Simulation summary

1. Nb (Im-3m), Sc on Nb's site at the 1/2⟨111⟩ screw dislocation, Burgers vector 1/2⟨111⟩, line along ⟨111⟩, one defect per 8.5 Å of line: GGA-PBEsol distance from Sc to its nearest atom (at the core) 2.81 Å, Löwdin charge of Sc (at the core) 0.28 e, distance of its best site from the core's centre 1.3 Å, excess Voronoi volume of its best site in the clean core 2.8 %